First-principles data

formula & space group & functional & remark & result \\
\hline
Pd$_4$PbSb$_3$ & P$\bar{6}$m2 & r2SCAN & - & shear modulus G 31 GPa; tensile modulus 85 GPa \\
CuAl$_3$As$_2$Se$_2$ & P$\bar{4}$m2 & r²SCANh & - & theoretical smallest valence-to-conduction band separation at the same k-point 2.00 eV; theoretical fundamental gap including spin–orbit effects 1.96 eV; D$_{calc}$ 4.23 g cm⁻³; E$_{hull}$ (compound itself excluded from the hull) 11 meV per atom \\
ZrNbC$_2$ & R$\bar{3}$m & r²SCAN, at 300 K with vibrations & - & r2SCAN volume at room temperature including vibrational effects 12.18 Å³/atom \\
Zn$_7$Hf$_8$SbF$_{48}$ & P$\bar{1}$ & PBE0 & the magnetic order is undecided & largest site-resolved magnetic moment 0.18 μ_B; saturation magnetisation μ_0M_s 0.01 T \\